{"formula": "O vacancy near the interface of SiO₂ on 4H-SiC, polar (0001)/(000-1) faces", "case": "2.6 Å into the amorphous SiO2 from interface 1, the Si face, (0001), of 4H-SiC against SiO2, at a site bonded to 2 Si", "xc": "DFT-HSE06", "remark": "one site in one model; a metastable level; the carrier is trapped on other atoms nearby; this method missed its lab check", "trap energy ET − EV for the +1/0 transition, with EV of 4H-SiC [eV]": 0.14, "+1/0 charge-transition level with respect to the 4H-SiC CBM, positive below it [eV]": 3.00, "Fermi level above the amorphous SiO₂ VBM at which charge states +1 and 0 have equal formation energy [eV]": 2.42, "depth of the (+1/0) defect level below the conduction band edge of amorphous SiO₂ [eV]": 5.05}